Task: estimate the r²SCAN result for the (0 0 1) surface plane of monoclinic BeAs2 (space group No. 15) (outermost layer BeAs, subsurface 2 As, from the bulk band edges).
Answer: electron affinity 3.98 eV

Q: What does r²SCAN give for the (101) surface of Cu2GaAlS4 (space group I-4) (ending in Cu over S, Cu, S and Ga, from the bulk band edges)?
A: The electron affinity is 3.58 eV.

Task: estimate the HSE result for the (0 1 0) surface plane of monoclinic strontium gallate (space group No. 14) (outermost layer O, subsurface 2 O, from the bulk band edges).
Answer: electron affinity 3.47 eV

Q: What does HSE give for the (1 0 0) surface plane of alluaudite-type Na3In2(PO4)3 (outermost layer O, subsurface 2 O, from the bulk band edges)?
A: The electron affinity is 3.48 eV.

Task: estimate the r²SCAN result for the (01-12) surface plane of rhombohedral PdHfF6 (space group No. 148) (outermost layer F, subsurface 2 F, from the bulk band edges).
Answer: electron affinity 5.90 eV

Task: estimate the HSE result for the (0 1 1) surface plane of orthorhombic LaY2TaO7 (space group No. 63) (outermost layer O, subsurface 2 O, from the bulk band edges).
Answer: electron affinity 1.73 eV

Q: What does r²SCAN give for the (0 0 1) surface plane of triclinic CaNbO4 (space group No. 2) (outermost layer 2 O, subsurface Ca, from the bulk band edges)?
A: The electron affinity is 4.35 eV.

Task: estimate the r²SCAN result for the (10-10) surface plane of hexagonal Nd3UO6Cl3 (space group No. 176) (outermost layer Cl, subsurface Nd, from the bulk band edges) (remark: 4f levels left out).
Answer: electron affinity 4.39 eV